DFT results

Ge substituting for Ga in LaRu2Ga3 [P6/mmm] (1 in 18) was studied in GGA-PBEsol, where its density of states within about 0.4 eV of the Fermi level equals 0.796 states/eV per atom.
Within TM, a neutral In self-interstitial in AlGa4InSb6 [P2] (24-atom cell, from the pure elements) (remark: doubtful: it includes the strain energy of another functional's geometry) is found to have a formation energy of 1.65 eV.